Relaxed structures from a DFT study of the reaction Ti* + SnCl4(g) → [1 Sn in Ti's place]* + TiCl4(g) at a top Ti atom (originally bonded to 5 O) on bare anatase TiO2(101)

They can include metastable forms and reference structures, such as a clean host or a free molecule. Learned potentials proposed many of the starting structures, and made any amorphous part.

A slab (O128SnTi63), relaxed in r2SCAN+rVV10 with the first 48 atoms held:
192
Lattice="12.7285 0 0 -3.7716 12.1569 0 0 0 32.5" pbc="T T F"
O 11.499 0.903 6
O 6.255 2.423 6
O 1.01 3.942 6
O 8.494 5.462 6
O 3.249 6.982 6
O -1.995 8.501 6
O 5.488 10.021 6
O 0.244 11.54 6
O 8.688 0.63 6.66
O 3.443 2.15 6.66
O 10.927 3.67 6.66
O 5.682 5.189 6.66
O 0.438 6.709 6.66
O 7.922 8.229 6.66
O 2.677 9.748 6.66
O -2.568 11.268 6.66
Ti 2.732 0.33 6.878
Ti 10.216 1.849 6.878
Ti 4.971 3.369 6.878
Ti -0.273 4.889 6.878
Ti 7.211 6.408 6.878
Ti 1.966 7.928 6.878
Ti 9.45 9.448 6.878
Ti 4.205 10.967 6.878
Ti 12.449 0.203 7.408
O 1.151 1.494 7.402
Ti 7.205 1.722 7.408
O 8.635 3.014 7.402
Ti 1.96 3.242 7.408
O 3.39 4.533 7.402
Ti 9.444 4.762 7.408
O -1.854 6.053 7.402
Ti 4.199 6.281 7.408
O 5.63 7.573 7.402
Ti -1.045 7.801 7.408
O 0.385 9.092 7.402
Ti 6.439 9.32 7.408
O 7.869 10.612 7.402
Ti 1.194 10.84 7.408
O 2.624 12.132 7.402
O 10.98 1.286 8.378
O 5.735 2.806 8.378
O 0.491 4.326 8.378
O 7.974 5.845 8.378
O 2.73 7.365 8.378
O -2.515 8.884 8.378
O 4.969 10.404 8.378
O -0.276 11.924 8.378
O 7.549 1.468 9.45
O 2.305 2.99 9.449
O 9.789 4.508 9.448
O 4.543 6.03 9.449
O -0.7 7.549 9.45
O 6.781 9.067 9.449
O -3.707 12.106 9.449
O 1.54 10.586 9.456
Ti 11.386 0.985 10.323
Ti 6.14 2.506 10.321
Ti 0.898 4.026 10.323
Ti 8.38 5.546 10.322
Ti 3.135 7.07 10.324
Ti -2.108 8.586 10.321
Ti 5.37 10.104 10.324
Ti 0.14 11.617 10.318
O 4.699 1.225 10.379
O -0.544 2.743 10.38
O 6.94 4.263 10.379
O 1.695 5.784 10.381
O 9.178 7.302 10.379
O 3.933 8.823 10.387
O -1.312 10.342 10.379
O 6.172 11.861 10.381
O 2.372 0.595 10.93
O 9.859 2.113 10.928
O 4.614 3.633 10.928
O -0.631 5.152 10.928
O 6.854 6.67 10.929
O 1.609 8.19 10.935
O 9.092 9.71 10.928
O 3.849 11.23 10.935
Ti 8.431 0.821 10.988
Ti 3.185 2.335 10.984
Ti 10.671 3.859 10.982
Ti 5.424 5.378 10.983
Ti 0.18 6.899 10.987
Ti 7.664 8.42 10.982
Ti 2.419 9.938 11.018
Ti -2.822 11.46 10.984
O 12.241 0.355 11.845
O 6.998 1.878 11.846
O 1.754 3.397 11.845
O 9.239 4.914 11.845
O 3.996 6.436 11.848
O -1.254 7.953 11.846
O 6.231 9.47 11.847
O 0.979 10.999 11.845
O 8.777 0.572 12.954
O 3.533 2.091 12.952
O 11.015 3.605 12.952
O 5.77 5.126 12.953
O 0.52 6.641 12.954
O 8.007 8.164 12.953
O 2.751 9.694 12.972
O -2.484 11.199 12.953
Ti 12.586 0.102 13.811
Ti 7.338 1.624 13.808
Ti 2.097 3.142 13.811
Ti 9.58 4.662 13.808
Ti 4.333 6.184 13.811
Ti -0.911 7.704 13.809
Ti 6.572 9.222 13.811
Ti 1.343 10.731 13.816
O 5.909 0.339 13.865
O 0.667 1.851 13.864
O 8.153 3.371 13.868
O 2.912 4.886 13.876
O 10.39 6.408 13.868
O 5.147 7.928 13.895
O -0.107 9.449 13.865
O 7.39 10.965 13.876
O 11.074 1.217 14.425
O 5.829 2.741 14.429
O 0.585 4.256 14.425
O 8.069 5.776 14.42
O 2.817 7.294 14.402
O -2.425 8.813 14.429
O 5.062 10.342 14.402
O -0.193 11.862 14.424
Ti 4.383 1.45 14.471
Ti -0.858 2.975 14.47
Ti 6.623 4.497 14.468
Ti 1.381 6.016 14.476
Ti 8.862 7.535 14.468
Ti 3.631 9.046 14.546
Ti -1.62 10.578 14.471
Ti 5.857 12.092 14.476
O 8.226 0.976 15.348
O 2.972 2.488 15.349
O 10.464 4.011 15.349
O -0.029 7.048 15.348
O -3.03 11.618 15.349
O 5.225 5.532 15.355
O 7.459 8.564 15.355
O 2.174 10.119 15.359
O 4.79 1.165 16.426
O -0.448 2.673 16.423
O 7.047 4.199 16.428
O 1.797 5.728 16.428
O 9.272 7.218 16.428
O 3.945 8.814 16.413
O -1.228 10.273 16.426
O 6.256 11.779 16.428
Ti 8.553 0.717 17.378
O 1.892 0.948 17.393
Ti 3.316 2.23 17.383
O 9.382 2.467 17.383
Ti 10.81 3.756 17.381
O 4.13 3.981 17.373
Ti 5.566 5.2 17.382
O -1.11 5.502 17.383
Ti 0.315 6.812 17.377
Ti 7.877 8.337 17.383
O 1.087 8.558 17.384
Ti 2.51 9.872 17.397
O 8.616 10.069 17.374
Ti -2.682 11.366 17.383
O 3.343 11.62 17.384
O 6.378 7.021 17.451
Ti 5.551 0.609 17.928
Ti 0.307 2.117 17.927
Ti 7.818 3.622 17.927
Ti 2.521 5.142 17.941
Ti 10.051 6.654 17.927
Ti -0.472 9.712 17.928
Ti 7.03 11.262 17.941
O 7.091 1.82 18.15
O -1.172 7.882 18.15
Sn 4.829 8.163 18.063
O 1.035 10.958 18.147
O 12.333 0.295 18.151
O 1.838 3.327 18.151
O 9.335 4.843 18.163
O 4.078 6.28 18.241
O 6.405 9.437 18.241
O 9.506 0.035 18.801
O 4.264 1.561 18.802
O 11.755 3.06 18.8
O 6.509 4.533 18.804
O 1.25 6.104 18.801
O 8.793 7.633 18.805
O -1.762 10.659 18.802
O 3.382 9.229 18.861
